## aqueous equilibrium [MoO2F2(OH)]⁻ + HF ⇌ [MoO2F3(H2O)]⁻
LC-ωPBE-D3(BJ)/SMD//B3LYP-D4 with no outer waters results
remark: not checked against measurements, and ωB97M-V/SMD's mean absolute error on binding constants is 8.1 log units
log10 of the equilibrium constant at 25 °C: 5.7

## aqueous equilibrium [VO(OH)3] + H2O2 + H2O ⇌ [VO(O2)(OH)(H2O)3], ligand, in any protonation state: peroxide
r²SCAN-D4/SMD//B3LYP-D4 with no outer waters results
remark: not checked against measurements, and ωB97M-V/SMD's mean absolute error on binding constants is 8.1 log units
log10 of the equilibrium constant at 25 °C: -1.8

## reaction [SiO₂(OH)₂]²⁻ + C₆H₈O₇ ⇌ [Si(C₆H₅O₇)(OH)₃]²⁻ + H₂O in aqueous solution, ligand, in any protonation state: citrate
PBE0-D3(BJ)/SMD//B3LYP-D4 with no outer waters results
remark: not checked against measurements, and ωB97M-V/SMD's mean absolute error on binding constants is 8.1 log units
log10 of the equilibrium constant at 25 °C: 29.0

## reaction [SiO(C₆H₄O₂)(OH)₂]²⁻ + C₆H₆O₂ ⇌ [Si(C₆H₄O₂)₂(OH)₂]²⁻ + H₂O in aqueous solution, ligand, in any protonation state: catecholate
PBE0-D3(BJ)/SMD//B3LYP-D4 with 12 explicit outer waters results
remark: not checked against measurements, and ωB97M-V/SMD's mean absolute error on binding constants is 1.8 log units
log10 of the equilibrium constant at 25 °C: 6.8

## reaction [WOF₅(OH)]²⁻ + HF ⇌ [WOF₆]²⁻ + H₂O in aqueous solution
LC-ωPBE-D3(BJ)/SMD//B3LYP-D4 with no outer waters results
remark: not checked against measurements, and ωB97M-V/SMD's mean absolute error on binding constants is 8.1 log units
log10 of the equilibrium constant at 25 °C: 7.9

## aqueous equilibrium [Ti(OH)4(H2O)2] + H3P2O7⁻ + H⁺ ⇌ [TiO(H2P2O7)(H2O)3] + 2 H2O, ligand, in any protonation state: pyrophosphate
DLPNO-CCSD(T)/CBS//B3LYP-D4 plus ωB97M-V/SMD solvation with no outer waters and a literature proton hydration energy results
remark: not checked against measurements, and ωB97M-V/SMD's mean absolute error on binding constants is 8.1 log units
log10 of the equilibrium constant at 25 °C: 26.0

## TaO(OH)₃(H₂O)₂(aq) + H⁺ + C₂F₃O₂⁻ = Ta(C₂F₃O₂)(OH)₄(H₂O)(aq) + H₂O, ligand, in any protonation state: trifluoroacetate
DLPNO-CCSD(T)/CBS//B3LYP-D4 plus ωB97M-V/SMD solvation with no outer waters and a literature proton hydration energy results
remark: not checked against measurements, and ωB97M-V/SMD's mean absolute error on binding constants is 8.1 log units
log10 of the equilibrium constant at 25 °C: 2.4

## the aqueous equilibrium [ZrCl(OH)3(H2O)2] + Cl⁻ + H⁺ ⇌ [ZrCl2(OH)2(H2O)2] + H2O
ωB97M-V/C-PCM//B3LYP-D4 with no outer waters and a literature proton hydration energy results
remark: not checked against measurements, and ωB97M-V/SMD's mean absolute error on binding constants is 8.1 log units
log10 of the equilibrium constant at 25 °C: 2.6

## equilibrium in water between reactants [Ta(O₂)₂(OH)₂(H₂O)]⁻ + H₂O₂ and products [Ta(O₂)₃(H₂O)₂]⁻ + H₂O, ligand, in any protonation state: peroxide
ωB97M-V/SMD//B3LYP-D4 with no outer waters results
remark: not checked against measurements, and ωB97M-V/SMD's mean absolute error on binding constants is 8.1 log units
log10 of the equilibrium constant at 25 °C: -1.2
standard Gibbs energy of reaction at 25 °C: 7.0 kJ/mol

## substitution equilibrium [Hf(OH)₆]²⁻ + C₃H₄O₄ ⇄ [Hf(C₃H₂O₄)(OH)₄]²⁻ + 2 H₂O in aqueous medium, ligand, in any protonation state: malonate
r²SCAN-D4/SMD//B3LYP-D4 with no outer waters results
remark: not checked against measurements, and ωB97M-V/SMD's mean absolute error on binding constants is 8.1 log units
log10 of the equilibrium constant at 25 °C: 21.6

## the aqueous equilibrium [Ta(C2O4)(OH)3(H2O)] + C2H2O4 ⇌ [TaO(C2HO4)(C2O4)(H2O)2] + H2O, ligand, in any protonation state: oxalate
PBE0-D3(BJ)/SMD//B3LYP-D4 with 12 explicit outer waters results
remark: not checked against measurements, and ωB97M-V/SMD's mean absolute error on binding constants is 1.8 log units
log10 of the equilibrium constant at 25 °C: 2.7

## reaction of [Zr(OH)₂(H₂O)₆]²⁺ with H₃PO₄ in water to give [Zr(H₂PO₄)(OH)(H₂O)₆]²⁺ and H₂O, ligand, in any protonation state: phosphate
r²SCAN-D4/SMD//B3LYP-D4 with 12 explicit outer waters results
remark: not checked against measurements, and ωB97M-V/SMD's mean absolute error on binding constants is 1.8 log units
log10 of the equilibrium constant at 25 °C: 1.4

## aqueous ligand substitution [AsCl(OH)₂] + H⁺ + Cl⁻ → [AsCl₂(OH)] + H₂O
LC-ωPBE-D3(BJ)/SMD//B3LYP-D4 with no outer waters and a literature proton hydration energy results
remark: not checked against measurements, and ωB97M-V/SMD's mean absolute error on binding constants is 8.1 log units
log10 of the equilibrium constant at 25 °C: 3.5

## equilibrium in water between reactants [NbOF₃(OH)(H₂O)]⁻ + HF and products [NbOF₄(H₂O)]⁻ + H₂O
ωB97M-V/C-PCM//B3LYP-D4 with no outer waters results
remark: not checked against measurements, and ωB97M-V/SMD's mean absolute error on binding constants is 8.1 log units
log10 of the equilibrium constant at 25 °C: 8.6

## Ta(SO₄)(OH)₃(H₂O)₂(aq) + H⁺ + HSO₄⁻ = Ta(SO₄)₂(OH)(H₂O)₃(aq) + H₂O, ligand, in any protonation state: sulfate
ωB97M-V/SMD//B3LYP-D4 with no outer waters and a literature proton hydration energy results
remark: not checked against measurements, and ωB97M-V/SMD's mean absolute error on binding constants is 8.1 log units
log10 of the equilibrium constant at 25 °C: -10.4
standard Gibbs energy of reaction at 25 °C: 59.2 kJ/mol

## aqueous equilibrium [TiO(H2O)5]²⁺ + HSO4⁻ + H⁺ ⇌ [Ti(SO4)(H2O)5]²⁺ + H2O, ligand, in any protonation state: sulfate
ωB97M-V/SMD//B3LYP-D4 with no outer waters and a literature proton hydration energy results
remark: not checked against measurements, and ωB97M-V/SMD's mean absolute error on binding constants is 8.1 log units
log10 of the equilibrium constant at 25 °C: -15.2
standard Gibbs energy of reaction at 25 °C: 86.8 kJ/mol